compound; space group; system; theory; remark; result
potassium–yttrium neutral-atom pair in isolation; -; unrestricted formalism, lowest electronic state obtained; scalar-relativistic r2SCAN; -; "⟨S²⟩(R = 0.25 Å) 2.03; ⟨S²⟩(R = 0.3 Å) 2.19; ⟨S²⟩(R = 0.35 Å) 2.03; ⟨S²⟩(R = 0.4 Å) 0.00; ⟨S²⟩(R = 0.45 Å) 0.00; ⟨S²⟩(R = 0.5 Å) 0.00"
beta-Si3N4; P63/m; interstitial H next to interstitial O, net spin 1 μB at charge -2 and 0 μB at charge -3, in a metastable form at charge -3; r2SCAN; "one charge is never the lowest (negative U); the pair isn't bound at some charges; one charge would lose its carrier to a band; such barriers missed their lab check, and real ones can be far lower"; classical thermal barrier for electron capture from the 1D configuration-coordinate model, starting charge state -2 0.52 eV
the reaction HCHO* → HCO* + H* on Mo(110); -; -; r2SCAN+rVV10//rev-vdW-DF2; the same calculation in rev-vdW-DF2 missed its lab check; "energy barrier for the surface reaction from the adsorbed initial state 0.43 eV; transition-state energy referenced to the vapor-phase reactant -2.25 eV"
monoclinic (P21/c) HfO2 with B on 12.5% of the cation sites and compensating vacancies on 3.12% of the O sites; -; stress-free, one quasi-random Hf28B4O62 cell; r2SCAN+rVV10; -; "lattice angle β 98.7 degrees; cell volume normalised by the number of cation sites 34.05 Å3"
an isolated pair of neutral As and Mo atoms; -; lowest electronic state found, spin-unrestricted; scalar-relativistic r2SCAN; spin-contaminated, so the true ground state's may differ; 2M_S at R = 2.2 Å 3
amorphous HfO2 with 6.7 OH per nm²; -; "H2 adsorbed on a full inhibitor layer of (dimethylamino)trimethylsilane (bound by SiMe3(NMe2) + H* → SiC3H9* + C2H7N; 2.5 per nm²), 1.19 nm² cell"; transition-state theory on rev-vdW-DF2//r2SCAN+rVV10; "r2SCAN+rVV10 missed its lab check on layers' densities and losses; one patch of a glass that a learned potential made"; "Arrhenius parameter E_a of molecular desorption at 250 °C 0.03 eV; log10(k_des/s⁻¹) for molecular desorption at 150 °C 12.9; log10(k_des/s⁻¹) for molecular desorption at 250 °C 13.0; log10(k_des/s⁻¹) for molecular desorption at 350 °C 13.0; log10(k_des/s⁻¹) for molecular desorption at 450 °C 13.0"
Mo2N (fcc metal with ordered N in half of its octahedral holes)(001) / bcc Mo(110) junction; -; written bottom/top, 3:8 surface unit cells matched, mismatch strain up to 2.4%, each crystal twisted by 8° from the previous one (close-packed rows); r2SCAN + Landauer transport; "this method missed its lab check on sharp joins of pure metals; an idealized interface; may not be converged; it has moments that may be an artifact"; "area-normalized resistance 1.70 fΩ m²; mode-averaged reflection probability of electrons injected from the bottom Mo2N electrode 54.9 %; mean reflection coefficient for electrons arriving from the top Mo layer 68.9 %; specific Landauer conductance (per unit area) 0.3651 ×10¹⁵ S/m²"
amorphous SiO2 surface bearing 4.1 OH groups per nm²; -; "methoxo(methyl)bis(methylcyclopentadienyl)hafnium adsorbed on a full inhibitor layer of butylphosphonic acid (bound by BuPO3H2 + OH* → PC4H10O3* + H2O; 3.4 per nm²), less one molecule per cell,, lateral cell area: 1.45 nm²"; transition-state theory on optB88-vdW//r2SCAN+rVV10; "not checked against measurements; a better pose may have been missed; one patch of a glass that a learned potential made; the slab has a lower form; with estimated vibrations"; "Arrhenius parameter E_a of molecular desorption at 250 °C 1.17 eV; log10(k_des/s⁻¹) for molecular desorption at 150 °C 4.8; log10(k_des/s⁻¹) for molecular desorption at 250 °C 7.5; log10(k_des/s⁻¹) for molecular desorption at 350 °C 9.3"
gas-phase dissociative ionization e⁻ + GaH3(PMe3) → GaH3 + PMe3⁺ + 2 e⁻; -; -; PBE0-D3(BJ)//ωB97X-D3(BJ); not checked against measurements; thermochemical threshold at 0 K 8.69 eV
bare W(110); -; "surface W atom (bonded to H and 10 W, and to C and Al of the adsorbate; 0.1 Å above the adsorbate-free surface's top heavy atom) beside reacted AlMe3 (split into CH3Al (on W) and 2 × CH3 (on W)), coverage 0.88 per nm²"; r2SCAN+rVV10; other products may be lower; "W–H bond length 2.21 Å; minimum W–W bond length 2.71 Å; longest W–W bond length 3.21 Å; W–C bond length to the adsorbate 2.47 Å; W–Al bond length to the adsorbate 3.05 Å"
gas-phase dissociation GeH2(NMe2)⁻ → GeH2⁻ + NMe2; -; -; ωB97M-V//ωB97X-D3(BJ); not checked against measurements; D(0 K) 2.55 eV
a bilayer of WSSe (Se-W-S from the bottom) on WSe2 in AbA CbC stacking; -; sites lettered from the bottom, anions in capitals, strained to a common lattice; HSE06-D3(BJ) on r2SCAN+rVV10 geometries; "not checked against measurements; sensitive to the layer spacing, which this method didn't relax"; ΔE relative to AbA BaB stacking 40.10 meV per unit cell
an extra Mg atom in organosilicate glass (SiCOH) with one methyl group to each Si; -; charge +2, mean over cells' lowest sites; r2SCAN; the glass is a bond-switching model; "net atomic charge of Mg from Bader analysis 1.78 e; total magnetization 0 μ_B"
Cr-doped m-ZrO2 (P21/c), 6.25 cat% Cr, with 1.56% compensating O vacancies; -; zero external stress, random alloy modelled by one Zr30Cr2O63 SQS; LDA; not checked against measurements; "shortest edge length of the pseudo-cubic unit cell 5.081 Å; intermediate axis length of the pseudocubic unit cell 5.144 Å; longest cell edge in the pseudocubic setting 5.253 Å"
first transition state in the aqueous cleavage of the Si-O bond of SiF3-OH by H3PO4; -; "3 further explicit waters, etchant at 1 mol/L, associative path; at this point: Si-O forms"; B3LYP-D4/C-PCM; the vibrations don't confirm a saddle; "d(Si–O) for the bond to the leaving group 1.597 Å; length of the partially formed Si-O bond 2.361 Å; ∠(forming bond, bond to LG) 86 degrees"
amorphous InGaZnO4 bearing 6.9 OH groups per square nanometer; -; O atom (bonded to O, and to O of the surface) of intact adsorbed O3, surface coverage 0.86 nm⁻²; r2SCAN ΔSCF on r2SCAN+rVV10 geometries; "not checked against measurements; one small patch, and a learned potential made the glass; the surface is metastable, as it has a lower form; a bond of the surface opens; less sure, as electrons probably drifted into a level that the hole pulls down"; "ΔE_B(O 1s) relative to O-bound O in O3 gas -2.61 eV; final-state part of ΔBE(O 1s) vs. O bonded to O in O3(g) -2.66 eV"
splitting of CNH2* into NH2* and C* on Al-terminated θ-CuAl2(001); -; -; harmonic transition-state theory on optB88-vdW//rev-vdW-DF2; the same calculation in rev-vdW-DF2 missed its lab check on barriers; "log10 of the rate constant of the forward reaction in s⁻¹ at 200 °C 6.5; log10 of the rate constant of the forward reaction in s⁻¹ at 300 °C 7.7; log10 of the rate constant of the forward reaction in s⁻¹ at 400 °C 8.6; log10 of the reverse reaction rate per site in s⁻¹ at unit coverages and 300 °C -2.2"
the Σ13 (320)[001] symmetric tilt grain boundary in rock-salt TiC; -; -; PBEsol; not checked against measurements; work of separation, W_sep 3.34 J m⁻²
amorphous In-Ga-O with In:Ga = 3:1; -; "O atom (bonded to 3 In and 1 Ga; 2.60 Å from the defect) at interstitial H (charge +1; as a hydroxyl; nearest metals Ga at 2.4 Å, In at 2.5 Å, Ga at 2.5 Å, In at 2.6 Å and In at 3.3 Å)"; HSE06 on r2SCAN geometries; "such values missed their lab check; a learned potential made the glass"; ¹⁷O NMR quadrupolar coupling parameter C_Q 2.30 MHz
structurally distorted (100)-oriented cubic TaN with a bare surface; -; "surface Ta atom (bonded to 5 N, and to C of the adsorbate; 0.6 Å below the adsorbate-free surface's top heavy atom) beside intact adsorbed pyridine, surface coverage 0.65 nm⁻²"; RPBE ΔSCF on r2SCAN+rVV10 geometries; "its lab check passed, but had no case like this; the thin slab distorts; the surface is metastable, as it has a lower form; the slab is probably too thin, so it may be 0.4 eV off; its calibration, in a metal, may not carry over"; Ta 4f7/2 binding energy (referenced to the Fermi level, calibrated to one measured line) 23.73 eV
an isolated pair of neutral C and Ar atoms; -; lowest electronic state found, head-on collision, by centre-of-mass energy; scalar-relativistic r2SCAN; not checked against measurements; "r_min at 1 eV 1.712 Å; r_min at 3 eV 1.460 Å; r_min at 10 eV 1.195 Å; r_min at 30 eV 0.975 Å; r_min at 100 eV 0.742 Å; r_min at 300 eV 0.510 Å"
ZrO2:Cd (Pca2₁, 6.25% cation-site substitution, 3.12% of O sites vacant for charge balance); -; zero external stress, random alloy modelled by one Zr30Cd2O62 SQS; r2SCAN+rVV10; -; "average AIM (Bader) charge of Cd 1.32 e; average AIM (Bader) charge of Zr 2.68 e; average AIM (Bader) charge of O -1.34 e"
the gas-phase dissociative electron attachment e⁻ + ZnMe(NC4H8) → Zn(NC4H8) + CH3⁻; -; ligand: pyrrolidino; r2SCAN-D4//ωB97X-D3(BJ); not checked against measurements; thermochemical threshold at 0 K 3.09 eV
Hf2Pd; Fd-3m, No. 227; crystal structure from r2SCAN; r2SCAN; it has a gap, or nearly one, in some functional, so may be no metal; average carrier speed at the Fermi level 1.67 ×10⁵ m/s